First-principles data

At the HISS level, a-In-Ga-Zn-O (In:Ga:Zn = 1:3:6) containing an H_i defect (N = 154 atoms, sample 1) (remark: a learned potential made the glass; the activation energy is too high, to judge by measurements) shows a macroscopic migration barrier, highest saddle on the easiest long-range path minus deepest-site energy, q = +1 of 1.40 eV. At the ωB97M-V//r²SCAN+rVV10 level, AlCl3/diamond(100)-(2×1) with one H on every dimer atom (intact molecule, surface coverage 0.99 nm^-2) (remark: not checked against measurements; counts from the monomer, though the vapour can be largely dimers) shows an adsorption energy, defined as E(adsorbate/surface) − E(surface) − E(free adsorbate) of -0.53 eV. At the r²SCAN-D4//ωB97X-D3(BJ) level, gaseous RuS⁺ (sextet, cation of: ruthenium monosulfide) (remark: the doublet is spin-contaminated, so the true gap may differ much; a ground state's spin is unsure) shows a ΔE_elec (doublet − sextet) of 0.49 eV. At the optB88-vdW//rev-vdW-DF2 level, the SiHCl3/Ni(111) adsorption system (remark: the same calculation in rev-vdW-DF2 missed its lab check on binding energies; some starts fell apart, so it may be short-lived) shows a free energy of adsorption with harmonic vibrational contributions at 200 °C and 10 Pa of 0.63 eV, a free energy of adsorption with harmonic vibrational contributions at 300 °C and 10 Pa of 0.86 eV and a free energy of adsorption with harmonic vibrational contributions at 400 °C and 10 Pa of 1.09 eV. At the transition-state theory on PBE0-D3(BJ) on r²SCAN+rVV10 geometries level, one HF molecule in fluorosilicate glass (SiOF) with 7 atomic percent fluorine (model composition Si36F8O68) (remark: not checked against measurements; the glass is a bond-switching model; may hold only below about 10^4 Pa; uncertain by an order of magnitude or more; a real film may be far more permeable; in some cells the gas only turns or shifts at the saddle) shows a 5-cell median of log₁₀ permeability at 25 °C in the dilute limit, with permeability in mol·m/(m²·s·Pa) of -15.9. At the DFT (r2SCAN) level, a-In-Ga-Zn-O (In:Ga:Zn = 2:3:1) containing an O_i defect (at a site where it rests at charge 0 as a peroxide ion, with O bonded to Ga at 1.91 Å, In at 2.13 Å, and O bonded to Zn at 2.05 Å, In at 2.25 Å, In at 2.62 Å) (remark: a learned potential made the glass; not checked against measurements, and a related check on crystals missed; a single hole may be bound too weakly; one site in one model) shows an E_CBM - E(0/-1) of 0.79 eV, an E_CBM - E(-1/-2) of 1.08 eV, an E(0/-1) - E_VBM of 0.57 eV and an E(-1/-2) - E_VBM of 0.28 eV. At the DFT-LDA level, polar orthorhombic HfO2 (S.G. 29, Pca21), 1.56% O site vacancies, uncompensated ((001) film at +2% biaxial strain, Hf32O63 cell, uniform polarization reversal through the tetragonal structure) (remark: not checked against measurements; the tetragonal structure is no minimum here, so the path may pass by others) shows a reaction energy of polarization switching, E_final − E_initial, without dopant rearrangement of 0.1 meV per formula unit and a half the switched polarization along c of 51.9 μC cm⁻². According to DD-RSH-CAM, the P_In defect in ordered In0.75Al0.25As (P-43m, No. 215) (ordered phase of the alloy) (remark: spin-orbit coupling matters here, and is left out) has an E(+2/+1) - E_VBM of 0.71 eV, an E_CBM - E(+2/+1) of 0.45 eV, an E(+1/0) - E_VBM of 0.96 eV and an E_CBM - E(+1/0) of 0.19 eV.